{"compound": "film of monoclinic As₂S₃(010) on hexagonal LaSeF(101̄2)", "method": "r2SCAN+rVV10", "work per unit area to separate the interface into two free surfaces [J/m2]": 0.601, "shortest interatomic distance across the interface [angstrom]": 2.93, "interface dipole barrier [eV]": 0.416}
{"compound": "tetragonal Bi₂O₂Se(103)/half-Heusler VFeSb(110) stack", "method": "r2SCAN+rVV10 with HSE06 band edges", "valence band offset ΔEv (positive if lower in VFeSb) [eV]": -0.185, "conduction band offset ΔEc (positive if lower in VFeSb) [eV]": -0.681}
{"compound": "P213 CoSi(111) on R-3m MgAl2Se4(0001)", "method": "r2SCAN+rVV10", "remark": "this method failed a lab check: work of separation", "work per unit area to separate the interface into two free surfaces [J/m2]": 0.785}
{"compound": "tetragonal AlInAs₂(001) [zincblende (100)]/cubic NaBr(100) stack", "method": "r2SCAN+rVV10 with HSE06 band edges", "valence band offset ΔEv (positive if lower in NaBr) [eV]": 2.72, "conduction band offset ΔEc (positive if lower in NaBr) [eV]": -1.22}
{"compound": "pyrochlore Gd₂Ti₂O₇(110)/spinel ZnAl₂S₄(110) stack", "method": "r2SCAN+rVV10 with HSE06 band edges", "remark": "4f levels left out", "valence band offset ΔEv (positive if lower in ZnAl₂S₄) [eV]": -1.44, "conduction band offset ΔEc (positive if lower in ZnAl₂S₄) [eV]": -0.362}
{"compound": "ZrSeS on Mo0.5W0.5Se2", "method": "r2SCAN+rVV10 with HSE06 band edges", "conduction band offset ΔEc (positive if lower in Mo₀.₅W₀.₅Se₂) [eV]": -1.14}
{"compound": "film of γ′-Cu₃Al(001) on cubic YH₂(111)", "method": "r2SCAN+rVV10", "work per unit area to separate the interface into two free surfaces [J/m2]": 1.93, "shortest interatomic distance across the interface [angstrom]": 1.73, "CPD [eV]": 1.92}
{"compound": "P4/mbm RbAlF4(001) on C2221 Y3TaO7(010)", "method": "r2SCAN+rVV10", "work per unit area to separate the interface into two free surfaces [J/m2]": 1.07, "shortest interatomic distance across the interface [angstrom]": 2.38, "interface dipole barrier [eV]": -2.20}
{"compound": "film of orthorhombic MgSiN₂(120) on trigonal Li₂ZrF₆(101̄1)", "method": "r2SCAN+rVV10", "work per unit area to separate the interface into two free surfaces [J/m2]": 1.26, "shortest interatomic distance across the interface [angstrom]": 1.70, "interface dipole barrier [eV]": -0.00489}
{"compound": "monolayer MoTeS stacked on monolayer MoSTe", "method": "r2SCAN+rVV10 with HSE06 band edges", "remark": "unreliable, as it has next to no gap; this method failed a lab check: barrier for holes", "valence band offset ΔEv (positive if lower in MoTeS) [eV]": 1.13}
{"compound": "ML TiS₃ contacted by ZrSiTe", "method": "r2SCAN+rVV10 with HSE06 band edges", "remark": "this method failed a lab check: a barrier's change between two contacts, against spectra", "φBn [eV]": 0.380, "φBp [eV]": 0.736}
{"compound": "film of bcc Na(110) on cubic Ir(111)", "method": "r2SCAN+rVV10", "work per unit area to separate the interface into two free surfaces [J/m2]": 1.87, "shortest interatomic distance across the interface [angstrom]": 2.82, "CPD [eV]": -2.75}
{"compound": "film of hexagonal MoTe₂(0001) on cubic BP(110)", "method": "r2SCAN+rVV10", "work per unit area to separate the interface into two free surfaces [J/m2]": 0.336, "shortest interatomic distance across the interface [angstrom]": 3.59, "interface dipole barrier [eV]": -0.291}
{"compound": "cubic K₂SnCl₆(110)/tetragonal SnO₂(110) stack", "method": "r2SCAN+rVV10 with HSE06 band edges", "valence band offset ΔEv (positive if lower in SnO₂) [eV]": -0.282, "conduction band offset ΔEc (positive if lower in SnO₂) [eV]": 0.561}
{"compound": "ZnGaAlO₄", "space_group": "Imma, orthorhombic", "method": "r²SCAN", "crystal density [g/cm^3]": 5.44, "energy relative to competing phases [meV/atom]": 8, "atomization energy per atom [eV/atom]": 5.20}
{"compound": "Tl/a-ZrO₂", "method": "r2SCAN with HSE06 band edges", "remark": "a learned potential made the glass; doubtful", "φBp [eV]": 4.08}
{"compound": "film of hexagonal C(0001) on trigonal GaPO₄(0001)", "method": "r2SCAN+rVV10", "shortest interatomic distance across the interface [angstrom]": 2.91, "interface dipole barrier [eV]": -1.40}
{"compound": "film of fcc Ag(100) on monoclinic BiS₂(101̄)", "method": "r2SCAN+rVV10", "shortest interatomic distance across the interface [angstrom]": 2.54}
{"compound": "R-3m Sb(01-15) on R32 Ni3Se2(10-11)", "method": "r2SCAN+rVV10", "work per unit area to separate the interface into two free surfaces [J/m2]": 0.655, "shortest interatomic distance across the interface [angstrom]": 2.52, "CPD [eV]": -0.460}
{"compound": "film of tetragonal W₅Si₃(110) on cubic AlAs(110)", "method": "r2SCAN+rVV10", "shortest interatomic distance across the interface [angstrom]": 2.40, "interface dipole barrier [eV]": 0.0570}
{"compound": "film of tetragonal InGaAs₂(112) [zincblende (110)] on monoclinic Pb₂O₃(101̄)", "method": "r2SCAN+rVV10", "work per unit area to separate the interface into two free surfaces [J/m2]": 1.49, "shortest interatomic distance across the interface [angstrom]": 1.81, "interface dipole barrier [eV]": -0.0282}
{"compound": "film of hexagonal Cr₂AlC(0001) on trigonal AgScSe₂(101̄0)", "method": "r2SCAN+rVV10", "shortest interatomic distance across the interface [angstrom]": 2.39}
{"compound": "monoclinic TiS₃(001)/cubic Ge(111) stack", "method": "r2SCAN+rVV10 with HSE06 band edges", "valence band offset ΔEv (positive if lower in Ge) [eV]": -0.366, "conduction band offset ΔEc (positive if lower in Ge) [eV]": 0.0498}
{"compound": "Zn(0001) on a TiN(001) substrate", "method": "r2SCAN+rVV10", "reversible work per unit area to separate the interface into two free surfaces [J/m2]": 1.19, "adhesion work (no more than twice the surface energy of the metal) [J/m2]": 1.15, "contact angle [°]": 0, "interfacial separation [angstrom]": 2.66}